Simulation summary

Q: What does r2SCAN+rVV10 give for Zn3In2S4 [P-4m2]?
A: The net magnetic moment μ is 0.0 μB per atom.